When O-doped Ru(10-10) (one substitutional dopant, site 0.7 Å below the surface) (O relaxes off the site) is calculated with BEEF-vdW on rescaled rev-vdW-DF2 geometries (remark: the same calculation in rev-vdW-DF2 missed its lab check on pure metals; metastable, as the impurity lies lower away from the site), the E_sub (O from H2O(g) − H2(g), Ru to Ru(s)) is 1.24 eV and the segregation energy relative to the equivalent site 4.6 Å below the surface (negative if this site is favored) is -2.56 eV.
We ran transition-state theory on r2SCAN+rVV10 on the reaction SiH2Cl2(g) → SiHCl2* + H* (dissociative adsorption) at two neighbouring top atoms (bare Si and bare Si) on otherwise hydrogen-covered silicon (111) surface (1.15 nm² cell) (remark: this method missed its lab check on barriers) and found that its log10 of the rate coefficient in s⁻¹ for crossing the barrier out of the adsorbed state at 800 °C is 11.9.
When gaseous Y(iPr-fmd)2 (name: bis(N,N'-diisopropylformamidinato)yttrium) is calculated with ωB97M-V//ωB97X-D3(BJ) (remark: not checked against measurements; a ground state's spin is unsure; more diffuse functions might bind the anion more; the ion is at best metastable), the adiabatic electron affinity E_ea is -0.08 eV and the VDE of the anion is 0.14 eV.
We ran r²SCAN on interstitial C near the interface of SiO2 on the polar faces of 4H-SiC (6.8 Å into the 4H-SiC from interface 1, the Si face, (0001), of 4H-SiC against SiO2, bonded to 1 C + 2 Si at charge +2, bonded to 1 C + 3 Si at charge -2) (remark: one site in one model; the same calculation in HSE06 missed its lab check) and found that its E(+1/0) − E_V in terms of the 4H-SiC valence band edge is 1.29 eV, its E(0/-1) − E_V in terms of the 4H-SiC valence band edge is 2.04 eV and its E(-1/-2) − E_V in terms of the 4H-SiC valence band edge is 2.42 eV.
When gaseous InC6H16NO, the monomer of In2(dmae)2(Me)4 (from the crystal with space group Pccn, 4 formula units per primitive cell) is calculated with rev-vdW-DF2, the total dipole moment μ_tot is 4.40 D.
When an O atom (bonded to 3 In; 3.22 Å from the defect) at an O vacancy (charge +2; the missing O was bonded to 2 In and 1 Zn; nearest metals In at 2.5 Å, In at 2.5 Å, Zn at 2.6 Å, Ga at 2.7 Å and Ga at 3.4 Å) in amorphous In-Ga-Zn oxide (In:Ga:Zn = 2:1:1) is calculated with r²SCAN (remark: such values missed their lab check; a learned potential made the glass), the nuclear quadrupole coupling constant C_Q of ¹⁷O is 5.56 MHz and the quadrupolar asymmetry parameter η_Q is 0.83.
We ran transition-state theory on optB88-vdW//r2SCAN+rVV10 on tetrakis(tert-butoxo)hafnium adsorbed on OH-terminated amorphous Al2O3 (7.2 OH nm⁻²) (2.22 nm² cell, gas at 10 Pa) (remark: not checked against measurements; includes a surface proton's move; one patch of a glass that a learned potential made; the slab has a lower form) and found that its log10(θ) at adsorption-desorption equilibrium for the intact molecule, 250 °C, reactions ignored is -0.2.
When tricarbonyl(trimethylenemethane)ruthenium adsorbed on a full inhibitor layer of acetic acid (bound by AcOH → C2H3O2* + H*; 3.2 per nm²), less one molecule per cell, on clean C54-TiSi2(001) (1.57 nm² cell, gas at 10 Pa) is calculated with transition-state theory on optB88-vdW//r2SCAN+rVV10 (remark: not checked against measurements; its electronic state is in doubt; the slab has a lower form; with estimated vibrations), the log10(θ) at adsorption-desorption equilibrium for the intact molecule, 250 °C, reactions ignored is -8.1.
When a free-standing (001) film of 6 cation layers cut from polar orthorhombic (Pca21) HfO2 (polar axis c, with 3 H2O taken up on each face per 26 Å² cell, faces named by its polarization as cut) is calculated with LDA on r2SCAN+rVV10 geometries (remark: not checked against measurements; the film left that phase as it relaxed, and what it became depends on the search), the surface excess energy per unit area relative to the parent crystal and gaseous H2O at 0 K, averaged over both sides is -1.074 J/m² and the E − E_ref (ref.: bulk monoclinic P21/c with isolated H2O at 0 K) is -244.2 meV per cation.
When a manganese-for-gallium substitution (Mn_Ga) in α-GaN (charge -1, 5 unpaired electrons, no free-carrier scattering, averaged over directions) is calculated with HSE06 (partly with r2SCAN force constants) + T-matrix and Boltzmann transport (remark: the same calculation in r2SCAN missed its lab check on dopants that give free carriers; the defect's scattering is probably a little low; leaves out scattering by the defect's spin or reorientation), the lattice thermal conductivity at room temperature for a defect concentration of 1 × 10¹⁷ cm⁻³ is 238 W/mK, the 300 K lattice thermal conductivity at a defect density of 1E18 cm-3 is 238 W/mK, the lattice thermal conductivity (LTC) with 1 × 10^19 defects/cm^3 at room temperature is 229 W/mK, the lattice thermal conductivity at room temperature for a defect concentration of 1 × 10²⁰ cm⁻³ is 178 W/mK and the lattice thermal conductivity κ_L (300 K, 1e21 defects/cm³) is 82.4 W/mK.
We ran PBE0-D3(BJ)//ωB97X-D3(BJ) on the gas-phase electron-impact dissociative ionization OsOF + e⁻ → F⁺ + OsO + 2e⁻ (remark: not checked against measurements; a ground state's spin is unsure; lacks the spin-orbit correction) and found that its E_th (thermochemical, 0 K) is 22.95 eV.
When H3O⁺-promoted acid hydrolysis of the Si-Br bond of the halogen-etched Si model cluster Si(SiH3)3-Br in water (3 further explicit waters, etchant at 1 mol/L, associative path) is calculated with DLPNO-CCSD(T)/CBS//B3LYP-D4 plus ωB97M-V/SMD solvation (remark: this method missed its lab check; a structure keeps a stray imaginary mode; probably too high, as the hydronium must stay beside the bond), the Gibbs free energy of association of the separated reactants into the reactant complex at 25 °C is 37.3 kJ mol⁻¹.
We ran HSE06 (partly with r2SCAN force constants) + T-matrix and Boltzmann transport on a gallium-for-aluminum substitution (Ga_Al) in wurtzite AlN (P63mc) (neutral, 1e20 defects/cm³, averaged over directions) (remark: the same calculation in r2SCAN missed its lab check) and found that its thermal conductivity (lattice part, 200 K) is 285 W/mK, its thermal conductivity (lattice part, 400 K) is 138 W/mK and its thermal conductivity (lattice part, 600 K) is 93.6 W/mK.
When hydroxyl-terminated anatase-phase TiO2(001) carrying 4.7 singly coordinated OH groups per nm², after 1.6 OH groups per nm² were each replaced by one Cl (1.28 nm² cell) is calculated with RPBE//r2SCAN+rVV10, the change in the vacuum level from the unmodified surface, with potentials aligned deep in the slab is 0.48 eV.
When the reaction SiCl2CH3* → SiClCH3* + Cl* on Ir(111) is calculated with r2SCAN+rVV10//rev-vdW-DF2 (remark: not checked against measurements), the ΔE_r (each adsorbed species calculated separately) is -0.58 eV.
We ran LC-ωPBE on three-coordinated Si bonded to one Ge, one O and one Si near the interface of HfO2/SiO2 on Si0.75Ge0.25(001) biaxially strained to Si (0.6 Å into the Si0.75Ge0.25 from interface 1, the upper (001) face of Si0.75Ge0.25 against SiO2, total charge 0, reaction: Si• + HCl → Si-Cl + H) (remark: one path at one site in one model; the molecule starts bonded to another atom; the released atom ends up bonded, not free; an end point may not be fully relaxed; the products have a lower arrangement; not checked against measurements) and found that its reaction energy, ΔE is 0.69 eV.
When a potassium-for-tin substitution (K_Sn) in tetragonal SnO is calculated with DD-RSH-CAM + a hydrogenic model with r2SCAN's band mass (remark: an unsure finite-size correction; the host's gap may be too wide; this method missed its lab check), the acceptor level (-/0) above E_v is 0.11 eV and the acceptor level (-/0) below E_c is 0.39 eV.
We ran PBE0-D3(BJ)/SMD//B3LYP-D4 with no outer waters on the complexation equilibrium [BiCl(H2O)7]²⁺ + Cl⁻ ⇌ [BiCl2(H2O)6]⁺ + H2O in water (remark: the same calculation in ωB97M-V/SMD missed its lab check; the method's mean absolute error on like measurements is 8.8 log units) and found that its log stability constant (log₁₀ K) at 25 °C is 9.7.
When ZrO2 (Pca2₁) ((001) film at +1% biaxial strain, uniform polarization reversal with oxygen crossing the cation planes, through Pbcm) is calculated with r2SCAN+rVV10 (remark: this method missed its lab check; real films switch at far lower fields), the intrinsic E_c from the steepest slope of the path (forward) is 13.7 MV/cm and the intrinsic coercive field from max. dE/dP along the path, backward switching is 13.6 MV/cm.
When the gas-phase reaction IrCp(CO)2 + NH3 → Ir(NH2)(CO)2 + CpH is calculated with ωB97M-V//PBE0-D3(BJ) (remark: not checked against measurements), the ΔH(298 K) of reaction is 164.7 kJ mol⁻¹, the Gibbs energy change on reaction at 298 K and 1 bar is 158 kJ mol⁻¹, the Gibbs energy change on reaction at 500 K and 1 bar is 152 kJ mol⁻¹ and the Gibbs energy change on reaction at 700 K and 1 bar is 146 kJ mol⁻¹.
When cyclo[C(CH3)(SiH3)CHCHCHCH]* → MeCp* + SiH3* on Si-terminated PtSi(011) (b < a < c) is calculated with rev-vdW-DF2, the d_TS(C-Si), breaking bond is 2.47 angstrom, the TS imaginary mode frequency with a frozen slab (absolute value) is 324 cm^-1, the Q_ads^TS (Bader, net) is -0.75 e and the zero-point energy contribution to the forward activation barrier is -0.09 eV.
When the reaction IrCp(CO)* → Ir(Cp)* + CO* on Al/Ir-terminated IrAl(110) is calculated with optB88-vdW//rev-vdW-DF2 (remark: the same calculation in rev-vdW-DF2 missed its lab check), the reaction barrier measured from the adsorbed reactant is 0.12 eV.
When the gas-phase reaction GaMe2(NH2) → GaMe2 + NH2 is calculated with a collision-limit estimate on CCSD(T)//PBE0-D3(BJ) (remark: not checked against measurements), the log₁₀ of the upper-bound high-pressure-limit rate coefficient in s⁻¹ at 200 °C is -25.5, the log₁₀ of the upper-bound high-pressure-limit rate coefficient in s⁻¹ at 300 °C is -17.9 and the log₁₀ of the upper-bound high-pressure-limit rate coefficient in s⁻¹ at 400 °C is -12.6.
We ran LDA on rescaled PBEsol geometries on the (243) surface of Cu (Fm-3m) (unreconstructed, vicinal to (111)) (remark: not checked against measurements) and found that its surface formation energy is 2.0 J/m². As measured, Cu (Fm-3m) has a mean surface energy of 1.6 J/m² (solid just below melting point, approximate).